Computed values

With MACE-MPA-0 (machine-learned potential), we obtain for Fe5Zn (space group Cmmm) a bulk modulus of 173 GPa.

Calculations on Au6Si2O7 (space group C2/m) with DFT (r2SCAN) yield a ρ of 9.951 g cm⁻³, an average distance from each atom to its closest neighbor of 1.830 Å, a lattice parameter a of 13.44 Å, a unit cell dimension b of 10.18 Å, a lattice parameter c of 10.04 Å and a β angle of the conventional unit cell of 100.3 deg.

Calculations on C12H10Cl2ZnN2O4 (space group P-1) (-1.5% uniaxial strain along [100]) with rVV10 (remark: doubtful: the cell isn't fully relaxed) yield an electron band mass of 2.55 m0.

With DFT (r2SCAN), we obtain for τ-MnAl (space group P4/mmm) a density of electronic states g(E) within roughly 0.2 eV on either side of the Fermi level of 0.515 states/eV per atom, an average electron speed at the Fermi level of 5.267 10⁵ m/s, a degree of spin polarisation around E_F of -45.14 %, a Voigt–Reuss–Hill shear modulus of 87.74 GPa, a VRH-averaged elastic modulus E of 210.3 GPa and a c11 of 299.6 GPa.